DFT results

Task: estimate the r2SCAN result for ZnAl3C3 [R3m] (remark: doubtful).
Answer: density of states within about 0.4 eV of the Fermi energy 0.383 states/eV per atom

Task: estimate the LDA result for Au2 Cu1 Sn3 [P-31m].
Answer: density of states within about 0.4 eV of the Fermi energy 0.379 states/eV per atom

Q: What does PBE give for a neutral vacancy on the Si sublattice (site 2 of 3) in C4 Si3 V1 [P3m1] (simulation box of 32 atoms)?
A: The density of states within about 0.4 eV of the Fermi energy is 0.305 states/eV per atom, the spin polarisation near the Fermi level is 14.82 %, the net magnetic moment of the simulation cell (spin only) is 1.908 Bohr magnetons and the maximum spin magnetic moment on a single atom is 0.339 Bohr magnetons.

Task: estimate the PBEsol result for Sn on the Mo site (site 1 of 2) in Mo1 N2 W1 [P-6m2] (Sn doping level: 16.7%).
Answer: density of states within about 0.4 eV of the Fermi energy 0.465 states/eV per atom

Task: estimate the PBE result for As on the C site (next to 4 Si) in C2 Si1 W1 [P3m1] (biaxially strained by -0.5% in the ordered crystal's own (0001) plane, 1 out of 16).
Answer: density of states within about 0.4 eV of the Fermi energy 0.317 states/eV per atom

Q: What does PBEsol give for Ga on the Si site (next to 3 Ge, 2 Si and 5 W) in Ge1 Si5 W3 [Fmm2] (on 1 of 15 sublattice sites)?
A: The density of states within about 0.4 eV of the Fermi energy is 0.182 states/eV per atom.

Q: What does r2SCAN+D3(BJ) give for Bi on the Sb site in Ga1 Mg6 Sb1 [Pmm2] (on 1 of 4 sublattice sites)?
A: The density of states within about 0.4 eV of the Fermi energy is 0.405 states/eV per atom.

Q: What does PBE+D3(BJ) give for neutral antisite Ta on the Te sublattice (next to 3 Ta) in Ta1 Te4 Ti1 [P-3m1] (simulation box of 24 atoms)?
A: The density of states within about 0.4 eV of the Fermi energy is 0.583 states/eV per atom.

Task: estimate the PBE result for Sc substituting for Hf in C14 HfAl2 [P63/mmc] (1 in 12).
Answer: density of states within about 0.4 eV of the Fermi energy 0.380 states/eV per atom

Task: estimate the WC result for Al1 Os2 Ta1 [Fm-3m].
Answer: density of states within about 0.4 eV of the Fermi energy 0.074 states/eV per atom

Q: What does PBE give for a neutral vacancy on the Hf sublattice in Hf1 N1 Ti1 [Pmn2_1] (simulation box of 24 atoms)?
A: The density of states within about 0.4 eV of the Fermi energy is 0.618 states/eV per atom.

Task: estimate the r2SCAN result for Zr6GaTe2 [P-62m] (remark: doubtful).
Answer: density of states within about 0.4 eV of the Fermi energy 0.638 states/eV per atom

Task: estimate the r2SCAN result for Au1 Hg2 P2 Pt9 [Cmmm] (intermediate defect pair).
Answer: density of states within about 0.4 eV of the Fermi energy 0.316 states/eV per atom and pairwise interaction energy ΔE_int (positive = repulsive) 0.027 eV

Task: estimate the PBE result for Cr substituting for W (site 1 of 2) in TaW2ReSe8 [Pmm2] (1 in 4).
Answer: density of states within about 0.4 eV of the Fermi energy 0.362 states/eV per atom, spin polarisation near the Fermi level -9.81 %, net magnetic moment of the simulation cell (spin only) 1.238 Bohr magnetons and maximum spin magnetic moment on a single atom 1.132 Bohr magnetons

Task: estimate the SCAN result for C1 Ge3 Si4 [P-43m].
Answer: density of states within about 0.4 eV of the Fermi energy 0.054 states/eV per atom and enthalpy of mixing ΔH_mix from the F-43m end members SiGe and SiC 278.3 meV atom⁻¹

Task: estimate the PBE result for palladium [Fm-3m] (remark: doubtful).
Answer: density of states within about 0.4 eV of the Fermi energy 1.672 states/eV per atom

Q: What does r2SCAN give for a neutral Mo vacancy in MoAlB MAB phase [Cmcm] (30-atom cell)?
A: The density of states within about 0.4 eV of the Fermi energy is 0.294 states/eV per atom.

Q: What does vdW-DF2 give for Ga on the Si site (site 3 of 3) in C6 Ge1 Si3 [Cm] (Ga doping level: 16.7%)?
A: The density of states within about 0.4 eV of the Fermi energy is 0.114 states/eV per atom.

Task: estimate the PBEsol result for Hf on the Zr site in Si4 Ti1 Zr1 [P2_1/m] (on 1 of 4 sublattice sites).
Answer: density of states within about 0.4 eV of the Fermi energy 0.272 states/eV per atom

Task: estimate the PBE result for C1 Nb1 V1 [P3m1].
Answer: density of states within about 0.4 eV of the Fermi energy 0.609 states/eV per atom

Task: estimate the PBE result for neutral antisite Co on the Ni sublattice in nickel cobalt sulfide [I4_1/amd] (simulation box of 28 atoms).
Answer: density of states within about 0.4 eV of the Fermi energy 0.596 states/eV per atom

Q: What does rVV10 give for a neutral vacancy on the Te sublattice (site 1 of 7) in Ga2 Ge1 Sb2 Te7 [P3m1] (simulation box of 36 atoms) (remark: doubtful: the average over energy may be far from the value at the Fermi level itself, and can even change the other way)?
A: The density of states within about 0.4 eV of the Fermi energy is 0.412 states/eV per atom.

Task: estimate the PBE+D3(BJ) result for Br substituting for S (site 2 of 2) in Pt2S2SeTe [P3m1] (1 in 8).
Answer: density of states within about 0.4 eV of the Fermi energy 0.342 states/eV per atom

Task: estimate the optB88-vdW result for Pb on the In site in Ga3 In1 Te4 [P3m1] (on 1 of 4 sublattice sites).
Answer: density of states within about 0.4 eV of the Fermi energy 0.101 states/eV per atom